[r2SCAN+SOC] SrMgAu5 [I-4m2, #119] (remark: doubtful: it includes the strain energy of another functional's geometry): E_form = -0.6 eV atom⁻¹
[r2SCAN+rVV10] ZnMoF6 [C2/m, #12], sheet, layer number N = 1: mean nearest-neighbor separation = 1.967 angstrom, vertical distance between the top and bottom atoms = 2.474 angstrom, unit-cell parameter a = 6.291 angstrom, lattice parameter b = 7.931 angstrom